delafossite SmCuO2
functional: r²SCAN
ε_∞ (r2SCAN): 4.66

CoAsS (P213)
functional: r²SCAN
ε_∞ (r2SCAN): 18.81